Calculated properties

Calculations on a two-dimensional (2D) nanosheet of HfSeTe with PW91 (remark: doubtful) yield a conduction band minimum below the vacuum level of 5.26 eV. Calculations on SnCl4 in P2/c, #13 (+2.4% equibiaxial strain in (001)) with SevenNet-l3i5+D3(BJ) (machine-learned potential) yield an elastic strain energy of 1.951 meV atom⁻¹ and an average in-plane stress (tensile positive) of 0.444 GPa.